Hf5TiMo2N4 (C2) | DFT (PBEsol) | electronic density of states near the Fermi level (within about 0.4 eV) 0.567 states/eV per atom | enthalpy of mixing ΔH_mix from the Imm2 end members Ti3MoN2 and Hf3MoN2 16.96 meV atom⁻¹
NiCoWFe (Cmme, orthorhombic) | DFT (LDA) | electronic density of states near the Fermi level (within about 0.4 eV) 1.001 states/eV per atom | spin polarisation in the vicinity of the Fermi level -15.06 % | largest atomic spin magnetic moment 1.303 μ_B
InAlPSb (R3m), (11-20) surface, 8.5 Å film | DFT (PBEsol) | calculated smallest direct gap 1.157 eV
CuAl2 (Pmmm, orthorhombic), (110) surface, thickness t = 8.7 Å | DFT (PBEsol) | calculated band-gap energy 0.00 eV [experiment: bulk CuAl2 (CuAl2 type, I4/mcm): band gap = 0 eV (a metal, no gap)]
Ga2In4TeSe5 (Cm, monoclinic), 2D sheet, thickness of 2 layers | HSE06@PBE | calculated smallest direct gap 1.610 eV
TiClF (P6_3/mmc, hexagonal), (11-20) surface, thickness t = 4.0 Å | DFT (PBEsol) | total magnetic moment per atom 0.66 Bohr magnetons per atom
ordered YNi4Ga0.5Al0.5 (Cmmm, orthorhombic), neutral interstitial C, 36-site supercell | DFT (r2SCAN) | electronic density of states near the Fermi level (within about 0.4 eV) 0.603 states/eV per atom
CoNi2Al3 (P-3m1), Cu substituting for Co, 1 in 6 | DFT (PBEsol) | substitutional energy 0.49 eV